CaAu6Si2 [R-3m, rhombohedral] by r2SCAN => E_f -0.28 eV per atom